Computed values

* GaAl3P4 [P-43m], Pt on Al's site, an ordered alloy, in the growth that favours it most, with chemical potentials relative to the elements of -1.29 eV for Pt and -0.95 eV for Al: r2SCAN with HSE06 band edges (remark: an unsure finite-size correction; not checked against measurements) defect formation energy ΔHD,q (q = -3, EF = EV) 8.70 eV
* zincblende zinc sulfide, erbium atom occupying a zinc lattice site, growth conditions chosen to minimise the dopant's formation energy, chemical potentials of -2.94 eV (Er) and 0 eV (Zn) referenced to the elements: r2SCAN with HSE06 band edges (remark: the guest's 4f shell is frozen; not checked against measurements) defect formation energy ΔHD,q (q = +1, EF = EV) -0.56 eV, defect formation energy ΔHD,q (q = -1, EF = EV) 6.25 eV, formation energy with the Fermi level at midgap 1.13 eV
* rhombohedral bismuth telluride [R-3m], tin atom occupying a tellurium lattice site, site 6c, coordination Bi ×3, Te ×2, d_avg = 3.36 Å, growth conditions minimizing the defect's E_form, μ_Sn − μ_Sn(element) = -0.12 eV, μ_Te − μ_Te(element) = -0.45 eV: r2SCAN+rVV10 with HSE06 band edges (remark: a lower state may be missing; not checked against measurements) defect formation energy ΔHD,q (q = -2, EF = EV) 2.06 eV
* ordered Mg0.125Zn0.875Se [F-43m], strontium atom occupying a magnesium lattice site, atomically ordered alloy, growth limit most favourable to defect formation, strontium and magnesium chemical potentials of -4.68 and -2.91 eV, respectively, measured from the elements: r2SCAN with HSE06 band edges (remark: not converged with the cell's size; not checked against measurements) defect formation energy ΔHD,q (q = +2, EF = EV) 2.06 eV, defect formation energy ΔHD,q (q = 0, EF = EV) 1.87 eV, formation energy with the Fermi level at midgap 1.87 eV